With rev-vdW-DF2, we obtain for *CH3N → *CH3 + *N on the Ni/Si-terminated NiSi(111) facet a transition-state C–N bond length for the bond being broken of 2.07 Å, a magnitude of the TS imaginary frequency with the slab atoms held fixed of 562 cm⁻¹, a net charge on the adsorbate at the saddle point (Bader partitioning) of -1.79 e and an E_ZPE(TS) − E_ZPE(IS) of -0.12 eV. Calculations on HCN(a) → CH(a) + N(a) on the Si-terminated (111) face of CoSi2 with rev-vdW-DF2 yield a transition-state C–N bond length for the bond being broken of 2.19 Å, a magnitude of the TS imaginary frequency with the slab atoms held fixed of 220 cm⁻¹, a net charge on the adsorbate at the saddle point (Bader partitioning) of -2.57 e and an E_ZPE(TS) − E_ZPE(IS) of -0.07 eV. With rev-vdW-DF2, we obtain for the reaction CN* → C* + N* on Al-terminated Al3Ta(110) a transition-state C–N bond length for the bond being broken of 2.23 Å, a magnitude of the TS imaginary frequency with the slab atoms held fixed of 121 cm⁻¹, a net charge on the adsorbate at the saddle point (Bader partitioning) of -3.67 e and an E_ZPE(TS) − E_ZPE(IS) of -0.06 eV. With rev-vdW-DF2, we obtain for the reaction CN* → C* + N* on Al-terminated θ-CuAl2(001) (remark: the surface itself rearranges) a transition-state C–N bond length for the bond being broken of 1.92 Å, a magnitude of the TS imaginary frequency with the slab atoms held fixed of 328 cm⁻¹, a net charge on the adsorbate at the saddle point (Bader partitioning) of -3.77 e and an E_ZPE(TS) − E_ZPE(IS) of -0.07 eV. With rev-vdW-DF2, we obtain for scission of surface-bound CNH2 into surface-bound NH2 and a carbon adatom on Mo(321) a transition-state C–N bond length for the bond being broken of 2.05 Å, a magnitude of the TS imaginary frequency with the slab atoms held fixed of 391 cm⁻¹, a net charge on the adsorbate at the saddle point (Bader partitioning) of -1.29 e and an E_ZPE(TS) − E_ZPE(IS) of -0.09 eV. With rev-vdW-DF2, we obtain for the surface reaction CH2NH2_ads → CH2_ads + NH2_ads at the Al/Ir-terminated (110) surface of IrAl a transition-state C–N bond length for the bond being broken of 2.10 Å, a magnitude of the TS imaginary frequency with the slab atoms held fixed of 312 cm⁻¹, a net charge on the adsorbate at the saddle point (Bader partitioning) of -0.47 e and an E_ZPE(TS) − E_ZPE(IS) of -0.11 eV. With rev-vdW-DF2, we obtain for CNH* → NH* + C* on C-precovered Rh(111) (4.0 C/nm²) (slab cell with a surface area of 1.01 nm²) (remark: the barrier may be too high, as the path starts above the reactants' lowest state; the layer rearranges into a higher form than its reference, and a lower one may exist) a transition-state C–N bond length for the bond being broken of 1.83 Å, a magnitude of the TS imaginary frequency with the slab atoms held fixed of 379 cm⁻¹, a net charge on the adsorbate at the saddle point (Bader partitioning) of -0.66 e and an E_ZPE(TS) − E_ZPE(IS) of -0.02 eV. Calculations on the reaction CHNH2* → NH2* + CH* on Ru(10-11) with rev-vdW-DF2 yield a transition-state C–N bond length for the bond being broken of 1.82 Å, a magnitude of the TS imaginary frequency with the slab atoms held fixed of 547 cm⁻¹, a net charge on the adsorbate at the saddle point (Bader partitioning) of -0.45 e and an E_ZPE(TS) − E_ZPE(IS) of -0.09 eV. Calculations on the surface reaction CH2CNCH2_ads → CH2N_ads + CH2C_ads at the Al/Rh-terminated (110) surface of RhAl with rev-vdW-DF2 yield a transition-state C–N bond length for the bond being broken of 2.12 Å, a magnitude of the TS imaginary frequency with the slab atoms held fixed of 297 cm⁻¹, a net charge on the adsorbate at the saddle point (Bader partitioning) of -1.46 e and an E_ZPE(TS) − E_ZPE(IS) of -0.09 eV.